We ran rVV10 on BaGe2I6 [R-3m] and found that its theoretical band-gap energy is 1.72 eV.